DFT results

At the r2SCAN level, the (111) surface of LuNi2O4 (space group Fd-3m) (ending in half a plane of O over Lu and, on the other side, ending in half a plane of O over O) shows a mean surface energy γ of 1.57 J/m^2 and a mean surface stress (fxx + fyy)/2 (tension positive) of 0.5 N/m.
According to r2SCAN, the Ni3Te2Se4 (201) surface (space group No. 12) (outermost layer Te, subsurface Ni and, on the other side, outermost layer Se, subsurface Se) has a mean surface energy γ of 0.35 J/m^2 and a mean surface stress (fxx + fyy)/2 (tension positive) of 1.6 N/m.
At the r2SCAN level, the Ba2InIrO6 (001) surface (space group No. 12) (outermost layer half a layer of In, subsurface BaO and, on the other side, outermost layer half a layer of In, subsurface O) shows a mean surface energy γ of 0.96 J/m^2 and a mean surface stress (fxx + fyy)/2 (tension positive) of 1.3 N/m.
At the r2SCAN level, the IrIn3 (111) surface (space group No. 136) (outermost layer In, subsurface 2 In and, on the other side, outermost layer 2 In, subsurface Ir) shows a mean surface energy γ of 0.75 J/m^2 and a mean surface stress (fxx + fyy)/2 (tension positive) of 1.9 N/m.
At the r2SCAN+rVV10 level, the ScInTe2 (0001) surface (space group No. 160) (outermost layer half a layer of In, subsurface Te and, on the other side, outermost layer half a layer of In, subsurface Te and Sc) shows a mean surface energy γ of 0.26 J/m^2 and a mean surface stress (fxx + fyy)/2 (tension positive) of 0.0 N/m.
At the r2SCAN level, the (110) surface of YNi4In (space group F-43m) (ending in 2 Ni over YNi2In and, on the other side, ending in YNi2In over 2 Ni) shows a mean surface energy γ of 1.76 J/m^2 and a mean surface stress (fxx + fyy)/2 (tension positive) of 1.6 N/m.
At the r2SCAN level, the V7Ga (110) surface (space group No. 139) (outermost layer 4 V, subsurface V3Ga and, on the other side, outermost layer V3Ga, subsurface 4 V) shows a mean surface energy γ of 2.35 J/m^2 and a mean surface stress (fxx + fyy)/2 (tension positive) of 1.7 N/m.
According to r2SCAN, the Hf2MnCo (100) surface (space group No. 123) (outermost layer 2 Hf, subsurface MnCo and, on the other side, outermost layer MnCo, subsurface 2 Hf) has a mean surface energy γ of 2.17 J/m^2 and a mean surface stress (fxx + fyy)/2 (tension positive) of 1.6 N/m.
According to r2SCAN, the LaRh6Ge4 (20-21) surface (space group No. 187) (outermost layer RhGe, subsurface Rh and, on the other side, outermost layer Ge, subsurface 2 Ge) has a mean surface energy γ of 1.61 J/m^2 and a mean surface stress (fxx + fyy)/2 (tension positive) of 2.0 N/m.
According to r2SCAN, the LaY5S6 (001) surface (space group No. 12) (outermost layer LaY2, subsurface 3 S and, on the other side, outermost layer 3 S, subsurface 3 Y) has a mean surface energy γ of 1.23 J/m^2 and a mean surface stress (fxx + fyy)/2 (tension positive) of 0.2 N/m.
At the r2SCAN+rVV10 level, the InGaAsP (01-18) surface (space group No. 160) (outermost layer GaAs, subsurface InP and, on the other side, outermost layer InP, subsurface GaAs) shows a mean surface energy γ of 0.72 J/m^2 and a mean surface stress (fxx + fyy)/2 (tension positive) of 0.8 N/m.
At the r2SCAN level, the Zn2GaO2N (110) surface (space group No. 36) (outermost layer ZnGaON, subsurface ZnGaON and, on the other side, outermost layer ZnO, subsurface ZnO) shows a mean surface energy γ of 1.29 J/m^2, a filled surface-state level above Ev of 0.13 eV and a mean surface stress (fxx + fyy)/2 (tension positive) of -0.8 N/m.
At the r2SCAN+rVV10 level, the (001) surface of Ga2Te3 (space group Cc) (ending in half a plane of Ga over Te and, on the other side, ending in half a plane of Ga over 2 Te) shows a mean surface energy γ of 0.70 J/m^2 and a mean surface stress (fxx + fyy)/2 (tension positive) of 0.4 N/m.
According to r2SCAN, the BaCe2ZnS5 (112) surface (space group No. 140) (outermost layer half a layer of Zn2S2, subsurface S) has a mean surface energy γ of 0.61 J/m^2, a filled surface-state level above Ev of 0.18 eV and a mean surface stress (fxx + fyy)/2 (tension positive) of 0.5 N/m.
According to r2SCAN, the (0001) surface of CrN (space group P63/mmc) (ending in half a plane of N over Cr and N) has a mean surface energy γ of 2.85 J/m^2 and a mean surface stress (fxx + fyy)/2 (tension positive) of 1.7 N/m.
At the r2SCAN level, the CaLaSn (103) surface (space group No. 139) (outermost layer Ca, subsurface La and, on the other side, outermost layer La, subsurface Sn) shows a mean surface energy γ of 0.99 J/m^2 and a mean surface stress (fxx + fyy)/2 (tension positive) of 0.4 N/m.